Computed values

We ran PBEsol on neutral V$_{\mathrm{Ca}}$ in CsCl-type CaPd [Pm$\bar{3}$m, no. 221] (calcium-rich, 32 atoms/cell) (remark: doubtful) and found that its formation energy is 3.0 eV.